[LAK on r²SCAN geometries] In-Zn-O in the amorphous phase (In:Zn at. ratio 1:3), O atom (bonded to 1 In and 3 Zn at 1.97 to 2.24 Å), pristine, quenched model 4 (remark: such values missed their lab check; a learned potential made the glass): quadrupole coupling C_Q of ¹⁷O = 2.28 MHz
[r²SCAN-D4//ωB97X-D3(BJ)] gas-phase abstraction Ru(cymene)(chd) + OH → Ru(cyclo[C(C(CH3)2)CHCHC(CH3)CHCH])(chd) + H2O, chd: 1,3-cyclohexadiene, cymene: p-cymene (remark: the same calculation in ωB97M-V missed its lab check on transition metals' reaction enthalpies): reaction enthalpy at 298 K = -137.1 kJ/mol